Computed values

Within PBE, monoclinic Na₂HfSe₃ (space group C2/m, monoclinic) is found to have an energy of formation of -1.3 eV/atom.

orthorhombic LaFeNi₄ (space group Cmmm, orthorhombic) (transition: Curie) was studied in PBE force theorem, where its Curie-Weiss temperature by the force theorem equals 734 K, its magnon bandwidth by the force theorem equals 141 meV and its spin-wave stiffness by the force theorem equals 453 meV Å².